DFT results

Within optB88-vdW, a substitutional Se impurity at the As site (site 3 of 3) in Al5BN3As3 (P3m1) (on 1 of 12 sublattice sites) is found to have a density of states within about 0.4 eV of the Fermi level of 0.117 states/eV per atom.
Within PBEsol, a substitutional Cu impurity at the Mg site (site 2 of 3) in ordered Mg0.625Zn0.375O (R-3m) (6.67% Cu doping) is found to have a net spin moment of the cell of 1 μB and a largest spin moment on one atom of 0.603 μB.
the Hf3Si (111) surface (Pm-3m) (4.9 Å thick film) was studied in PBEsol, where its surface energy equals 1.88 J/m².
Y5Rh2O12 (C2/m) was studied in PBEsol, where its formation energy equals -2.70 eV per atom.
Within r2SCAN, a substitutional Zn impurity at the In site (next to 5 Ca, 3 In, 3 Pt and 1 Sn) in Ca2Pt2In3Sn (Cm) (16.7% Zn doping) is found to have a lattice constant a of 10.53 Å, a lattice constant b of 4.412 Å, a lattice constant c of 7.656 Å, a mean distance from the doped site to its 12 nearest neighbours of 3.120 Å and a change in volume per atom of -1.745 %.
the BaSrAgBi (110) surface (F-43m) (11.5 Å thick film) was studied in PBEsol, where its electron affinity equals 2.86 eV.
the Ir2Rh3 (010) surface (P21/m) (7.6 Å thick film) was studied in PBEsol, where its calculated band gap equals 0.00 eV.
A neutral Au-on-Pd antisite in CrPd2Au (P4/mmm) (32-atom supercell) was studied in r2SCAN, where its mean outward shift of the defect site's first shell of neighbours equals 0.022 Å and its largest shift of a host atom equals 0.040 Å.